{"formula": "magnesium boronitride (Mg3BN3)", "sg": "P4/mmm", "case": "+3% biaxial (001) strain at constant perpendicular cell length", "xc": "revPBE0", "calculated bandgap [eV]": 1.82}